compound	space group	system	method	density of states within about 0.4 eV of the Fermi energy [states/eV per atom]
Pt5Se6Te4	P-1	Br substituting for Se (site 2 of 3), 1 in 12	r²SCAN+rVV10	0.356